First-principles data

crystal & symmetry & theory & reflectance (λ = 450 nm) [%] & reflectance (λ = 550 nm) [%] & reflectance (λ = 633 nm) [%] & reflectance (λ = 650 nm) [%] \\
\hline
YCuAuGe$_2$ & I$\bar{4}$m2, no. 119 & r²SCAN & 49 & 45 & 50 & 51 \\
Ca$_2$Pt$_7$InP$_3$ & I$\bar{4}$m2, no. 119 & r²SCAN & 48 & 52 & 57 & 57 \\
Sr$_2$Cu$_3$Ga$_4$Ge & P$\bar{4}$m2, no. 115 & r²SCAN & 49 & 60 & 65 & 64 \\
alpha-Gd & - & r²SCAN & 51 & 52 & 57 & 58 \\
GdZnAl & P6$_3$/mmc, no. 194 & r²SCAN & 41 & 48 & 50 & 50 \\
Mo$_2$Ir$_2$PtB$_5$ & Imm2, no. 44 & r²SCAN & 52 & 48 & 53 & 53 \\
Zr$_2$Te$_3$ & C2/m, no. 12 & r2SCAN+rVV10 & 29 & 31 & 37 & 38 \\
Ag$_3$Te$_2$Se$_4$ & C2/m, no. 12 & r2SCAN+rVV10 & 46 & 47 & 48 & 48 \\